Calculated properties

- Zn₂Sn₂GeO₈(100) [C2/m], 15.6 Å thick: AM05 EA 5.29 eV
- HfZrS₆, 2D form: SCAN (remark: doubtful) EA 4.85 eV